{"formula": "AlInCaF6", "sg": "P312, No. 149", "case": "negative charge carriers (e⁻)", "xc": "r²SCAN + SOC", "highest power factor over relaxation time (300 K) [×10¹⁰ W/(m K² s)]": 12, "highest power factor over relaxation time (600 K) [×10¹⁰ W/(m K² s)]": 27, "highest power factor over relaxation time (900 K) [×10¹⁰ W/(m K² s)]": 38}